According to rev-vdW-DF2, the surface reaction cyclo[C(CHCH3)CHCHCHCH]* → cyclo[C(CHCH2)CHCHCHCH]* + H* on a CsCl-type RuSi(110) surface terminated by both Ru and Si (remark: this method missed its lab check) has an activation energy (Ea) relative to the adsorbed reactant state of 0.83 eV and a saddle-point energy with respect to the gaseous reactant of -0.89 eV.
At the r2SCAN+rVV10 level, the reaction Si-N + NH3 → Si-NH2 + H-N of one molecule with one Si-N bond in amorphous Si4O5N2 network (single representative site, r(Si–N) = 1.71 Å, 4 N on the target Si, 3 Si on the leaving N, angles to the bond 113°/129°, before the molecule is introduced) (remark: a learned potential made the glass) shows a Bader effective charge of the Si being attacked of 3.10 e and a QTAIM charge of the leaving N atom of -2.32 e.